First-principles data

With GGA-PBEsol, we obtain for MgHgGa₂Al₂S₆Se₂ (No. 1) a mean atomic volume of 22.7 Å³/atom.